First-principles data

Task: estimate the r²SCAN on HSE06 geometries result for B on Mg's site next to Na on Mg's site in MgO (Fm-3m) (charge +1, spin 1/2, about C1 symmetry, nucleus: Mg with 6 O at 2.05 to 2.15 Å, 2.15 Å from the atom with the most spin) (remark: the isotropic part lacks core polarization).
Answer: ²⁵Mg isotropic hyperfine coupling constant 2.14 MHz and axial component b of the ²⁵Mg hyperfine tensor (A_∥ = A_iso + 2b) -0.20 MHz